DFT results

cubic Rh in Fm-3m, No. 225, substitutional Li
functional: r2SCAN
Li Bader charge: 0.85 e
μ(Li): 0.0 μ_B
relaxation volume ΔV_rel: -1.9 Å3
closest Li-Rh contact: 2.67 angstrom

aqueous cleavage of the Ga-O bond of Ga(OH)2(H2O)-OGa(OH)2(H2O) (a cluster model of Ga2O3) by oxalic acid, 1 M etchant, 3 more waters treated explicitly, bond from the metal to the incoming group forms first
functional: LC-ωPBE-D3(BJ)/SMD//B3LYP-D4
remark: this method missed its lab check; includes the metal's uptake of water; the metal may hold too few waters; forms with a further bridge, which can be much lower, were left out
complexation free energy at 25 °C (reactant complex minus separated reactants): -3.9 kJ mol⁻¹
Gibbs free energy of the first transition state (Ga-O bond formation) relative to the separated reactants at 25 °C: 12.7 kJ mol⁻¹
free energy of intermediate 1 (bond not yet cleaved, new ligand other than water bound to the metal) at 25 °C with respect to the separated reactants: -17.6 kJ mol⁻¹
second-intermediate free energy referenced to the free reactants (bond not yet broken, entering group other than water bonded to the metal, 25 °C): -71.8 kJ mol⁻¹
Gibbs free energy of TS3 (Ga-O bond cleavage and H transfer) relative to the separated reactants at 25 °C: -15.7 kJ mol⁻¹
G(product complex) − G(separated reactants) at 25 °C: -49.2 kJ mol⁻¹

surface reaction H2O_ads → OH_ads + H_ads on single-crystal Ru(10-11)
functional: harmonic transition-state theory on RPBE//rev-vdW-DF2
log10 of the forward rate constant in s⁻¹ at 200 °C: 4.7
log10 of the forward rate constant in s⁻¹ at 300 °C: 5.9
log10 of the forward rate constant in s⁻¹ at 400 °C: 6.8
log10 of the reverse reaction rate per site in s⁻¹ at unit coverages and 300 °C: 1.7
log₁₀ of the surface reaction probability per collision from the gas phase at 300 °C: -7.2

oxidation of the Ge–Sn bond in the GeSn cluster model Ge(OH)3-SnH3 by HO2⁻ in water, 3 more waters included explicitly, 1 mol dm⁻³ etchant, oxidation proceeds stepwise
functional: LC-ωPBE-D3(BJ)/SMD//B3LYP-D4
remark: this method missed its lab check
complexation free energy at 25 °C (reactant complex minus separated reactants): 9.2 kJ mol⁻¹
Gibbs free energy of the first transition state (Ge-O bond formation) relative to the separated reactants at 25 °C: 21.6 kJ mol⁻¹
G_rel of the intermediate (adduct, 25 °C, separated reactants as reference): 14.7 kJ mol⁻¹
Gibbs energy of the second transition state relative to the separated reactants (Sn-O forms, Ge-Sn breaks, O-O breaks and 2 H transfers, 25 °C): 86.1 kJ/mol
G(product complex) − G(separated reactants) at 25 °C: -349.9 kJ mol⁻¹